At the r2SCAN+rVV10 level, a slab model of the orthorhombic Pca21 HfO2 (101) surface (free-standing, 8 cation layers) (polarization along c, 1 oxygen ion(s) per 36 Å² cell shifted from the negative face to the positive face) (remark: not checked against measurements; includes the effect of the field from its faces' net charge; the bare film is only metastable) shows a reaction energy ΔEr for placing charges on the bare slab's two surfaces (per pair, exothermic if negative) of -0.644 eV.